First-principles data

ScAg$_{2}$In$_{4}$ in P4/mmm, tetragonal; DFT-r2SCAN; bandwidth of hyperbolic dispersion: 0.00 eV; average interband ε₂ between 800 and 2500 nm: 31
Ti2CBi in R-3m; DFT-r2SCAN; bandwidth of hyperbolic dispersion: 0.00 eV; average interband ε₂ between 800 and 2500 nm: 33
Mg$_{5}$Pd$_{6}$Cu in Immm, orthorhombic; DFT-r2SCAN; bandwidth of hyperbolic dispersion: 0.00 eV; average interband ε₂ between 800 and 2500 nm: 21
CaIr2As2 in P4/nmm; DFT-r2SCAN; bandwidth of hyperbolic dispersion: 0.00 eV; average interband ε₂ between 800 and 2500 nm: 29
LaAg$_{2}$Au$_{2}$ in I4/mmm, tetragonal; DFT-r2SCAN; bandwidth of hyperbolic dispersion: 0.00 eV; average interband ε₂ between 800 and 2500 nm: 38
Sc$_{4}$Pt$_{2}$AuZn in R$\bar{3}$m, rhombohedral; DFT-r2SCAN; bandwidth of hyperbolic dispersion: 0.00 eV; average interband ε₂ between 800 and 2500 nm: 31
Ba$_{2}$Ag$_{3}$In$_{4}$Ge in P$\bar{4}$m2, tetragonal; DFT-r2SCAN; bandwidth of hyperbolic dispersion: 0.00 eV; average interband ε₂ between 800 and 2500 nm: 40
BaAgIn$_{5}$ in P4/mmm, tetragonal; DFT-r2SCAN; bandwidth of hyperbolic dispersion: 0.00 eV; average interband ε₂ between 800 and 2500 nm: 52
Y3Mg4Cu4 in Immm; DFT-r2SCAN; bandwidth of hyperbolic dispersion: 0.00 eV; average interband ε₂ between 800 and 2500 nm: 41
Cu3GeSe2S2 in Fmm2; DFT-r2SCAN; bandwidth of hyperbolic dispersion: 0.07 eV; average interband ε₂ between 800 and 2500 nm: 5.2
MgAg$_{5}$ in P$\bar{6}$2m, hexagonal; DFT-r2SCAN; bandwidth of hyperbolic dispersion: 0.00 eV; average interband ε₂ between 800 and 2500 nm: 18
In$_{4}$Bi$_{3}$ in R$\bar{3}$, rhombohedral; r2SCAN+rVV10; bandwidth of hyperbolic dispersion: 0.00 eV; average interband ε₂ between 800 and 2500 nm: 73